Calculated properties

- Mn-containing symmetric tilt CSL boundary Σ13 (320)[001] in fcc-Cu, areal solute density 1.45 atoms/nm²: RPBE (remark: the same calculation in r2SCAN missed its lab check) energy change on moving the solute from its most stable bulk Cu site to the most stable segregation site (negative if bound) -0.28 eV